Computed values

compound & case & method & remark & result \\
\hline
Ge(100)-(2×1), with one H on each dimer atom & etch step (*Ge)2(*GeH)GeH + NF2(g) → (*Ge)2(*GeH)Ge• + NHF2(g) (NF2• taking H), 1.28 nm² cell & r²SCAN+rVV10 & - & zero-point energy term ΔZPE in the reaction barrier from the adsorbed state -0.05 eV; ZPE(TS) − ZPE(separated reactants) -0.03 eV; change in zero-point energy upon adsorption, before reaction 0.01 eV; vibrational zero-point energy of the separated products relative to that of the separated reactants 0.16 eV \\
α-cristobalite SiO2(101) with 4.9 single silanols per nm² & reaction O-SiHMe(OEt)* + O3 → O-SiMe(OEt)(OOOH)* (oxidant's insertion; following O-H* + SiHMe(OEt)2 → O-SiHMe(OEt)* + EtOH; the grafted Si is bonded to one O of the surface), 1.63 nm² cell & r²SCAN+rVV10 & - & ZPE shift of the forward reaction barrier, from the adsorbed state -0.06 eV; ΔZPE of the transition state relative to the separated reactants -0.03 eV; change in zero-point energy on adsorption, before reaction 0.03 eV; zero-point vibrational energy (ZPVE) correction to the reaction energy of the product relative to the separated reactants 0.19 eV \\
GaN(000-1):H & reaction GaCl(g) + H* → GaHCl* (insertion in a surface bond) at a surface N atom, 75% H coverage of the top-layer atoms, lateral cell area 1.05 nm² & r²SCAN+rVV10 & - & ZPE shift of the forward reaction barrier, from the adsorbed state -0.17 eV; ΔZPE of the transition state relative to the separated reactants -0.15 eV; change in zero-point energy on adsorption, before reaction 0.02 eV; zero-point vibrational energy (ZPVE) correction to the reaction energy of the product relative to the separated reactants -0.08 eV \\
(10-10)-oriented β-Si3N4 covered by NH2 and NH species at respective areal densities of 4.5 and 4.5 per nm² & etch step (*N)SiF3 + HF(g) + H2O(g) → *NH + H2O(g) + SiF4(g) (HF breaking the last Si-N back bond, with H2O as the proton's relay; once the site has reacted with 2 HF; the site also has a dative bond to *NH2), 1.32 nm² surface cell & r²SCAN+rVV10 & - & zero-point energy term ΔZPE in the reaction barrier from the adsorbed state -0.06 eV; ZPE(TS) − ZPE(separated reactants) 0.10 eV; ZPE correction to the coadsorption energy of both molecules before reaction 0.16 eV; vibrational zero-point energy of the separated products relative to that of the separated reactants 0.04 eV \\
HfO2(-111) (monoclinic, fluorinated surface, 18.3 F/nm²) & ligand transfer F* + In(CH3)3 → CH3* + InF(CH3)2, which hands CH3 to a top Hf atom (originally bonded to 5 F and 3 O), 1.31 nm² surface cell & r²SCAN+rVV10 & the starting site has a lower form; the surface is metastable, as it has a lower form & difference in zero-point energy between the transition state and the adsorbed state (TS minus adsorbed) 0.04 eV; zero-point correction to the apparent activation barrier, measured from the separated reactants 0.07 eV; ZPVE correction to the adsorption energy before reaction 0.03 eV; difference in zero-point vibrational energy between the separated products and the separated reactants 0.01 eV \\
Si(100)-(2×1), with one H on each dimer atom & reaction Si-H* + Pt(acac)2 → Si-Pt(acac)* + Hacac (ligand exchange on a hydrogen-ended surface), 1.18 nm² cell & r²SCAN+rVV10 & crowded by its periodic images & vibrational zero-point contribution to the energy barrier from the adsorbed state -0.06 eV; zero-point energy of the transition state relative to that of the isolated reactants -0.05 eV \\
α-Al2O3(0001) after chlorination, with 5.1 terminal Cl/nm² and 5.1 bridging OH/nm² & reaction O-H* + Si2Cl6 → O-Si(SiCl3)Cl2* + HCl (first ligand exchange; SiCl3 = trichlorosilyl), 1.37 nm² supercell & r²SCAN+rVV10 & - & vibrational zero-point contribution to the energy barrier from the adsorbed state -0.04 eV; zero-point energy of the transition state relative to that of the isolated reactants -0.03 eV; ZPE contribution to the adsorption energy of the intact reactant 0.01 eV; vibrational zero-point energy of the separated products relative to the separated reactants -0.13 eV \\
bare wurtzite ZnO(10-10) & etch step *ZnF + HF(g) → *ZnF-F + H (on 1 O), where F is shared with Zn (HF splitting its H-F bond; once the site has reacted with 1 HF), 1.34 nm² cell & r²SCAN+rVV10 & - & zero-point energy term ΔZPE in the reaction barrier from the adsorbed state -0.05 eV; ZPE(TS) − ZPE(separated reactants) 0.00 eV; change in zero-point energy upon adsorption, before reaction 0.06 eV; change in zero-point energy from the separated reactants to the product 0.10 eV \\